First-principles data

monoclinic PbSn$_{2}$ (space group C2/m); r2SCAN meta-GGA; magnetic moment 0.00 μB per atom
orthorhombic NbMoMn$_{3}$P$_{5}$ (space group Pmn2$_{1}$); r2SCAN+rVV10 (remark: the magnetic order is undecided); magnetic moment 0.00 μB per atom